Computed values

- GaAlSe3 in Cc, holes: r²SCAN with spin–orbit coupling Seebeck coefficient at 900 K (doping 1e+18 per cm³) 738 μV/K, Seebeck coefficient at 900 K (doping 1e+19 per cm³) 539 μV/K, Seebeck coefficient at 900 K (doping 1e+20 per cm³) 342 μV/K, Seebeck coefficient at 900 K (doping 1e+21 per cm³) 149 μV/K
- Ag3(SeO4)F in P-43m, electrons in the conduction band: HSE06 with spin–orbit coupling highest power factor over relaxation time (300 K) 2.5 ×10¹⁰ W/(m K² s), highest power factor over relaxation time (600 K) 7.0 ×10¹⁰ W/(m K² s), highest power factor over relaxation time (900 K) 13 ×10¹⁰ W/(m K² s)
- Ag2HgGeTe4 in I-4: r²SCAN+rVV10 (remark: without LO-TO splitting) top optical phonon 212 cm⁻¹
- L12 VPd3, at 300 K: r2SCAN median free path (heat carriers) 8.3 nm, median speed (heat carriers) 2.2 km/s, median lifetime (heat carriers) 3.8 ps